One impact of a neutral 25 eV O atom on uncovered (-111) face of HfO2 in the monoclinic phase (incident along the normal, on a line that passes 0.80 Å from O 1.2 Å below the top and 1.59 Å from Hf 1.2 Å below the top, slab at 0 K) was studied in DFT-r2SCAN (remark: not checked against measurements; one trajectory, not a mean), where its energy of the relaxed slab containing the O, plus the ejecta at rest, minus that of the untouched slab and the free projectile equals -1.86 eV. Within HISS, a pair made of a C-for-O substitution and a Li interstitial in α-quartz SiO2 (No. 154) (net spin 1 μB at charge +2 and 2 μB at charge +1, in a metastable form at charge +2) (remark: one charge is never the lowest (negative U); it has rearranged away from the named sites; the pair isn't bound at some charges; such values missed their lab check) is found to have a ΔE_rel at q = +2, initial geometry q = +1 of 1.76 eV and a ΔE_rel at q = +1, initial geometry q = +2 of 1.16 eV.